Computed values

α-cristobalite SiO2(101) with 4.9 single silanols per nm², reaction O-H* + TiCp(NMe2)3 → O-Ti(C5H5)(NMe2)2* + HNMe2 (first ligand exchange), 1.63 nm² cell by RPBE//r²SCAN+rVV10 (remark: r2SCAN+rVV10 missed its lab check on barriers; a barrierless path may exist; a higher saddle may lie on the way; the saddle covers only a later part of the step; the saddle covers only part of the step) → reverse barrier from the adsorbed products -0.13 eV